| compound | system | method | remark | transition-state energy relative to the gas-phase reactant [eV] |
|---|---|---|---|---|
| SiHCl3* dissociation to SiCl3* + H* on the (10-12) face of Si-terminated TaSi2 carrying 7.9 CH3 per nm² | simulation cell of 1.53 nm² in the surface plane | RPBE//rev-vdW-DF2 | the layer has a lower arrangement that the search missed; the surface itself rearranges; the barrier may be too low, as DFT didn't follow the whole path | 1.80 |
| reaction H2O* → OH* + H* on Ru(0001) precovered with 1.3 COD per nm² | 1.59 nm² cell, cod: 1,5-cyclooctadiene | rev-vdW-DF2 | this method missed its lab check on clean surfaces' barriers; any barrier to entering the layer is left out | 0.13 |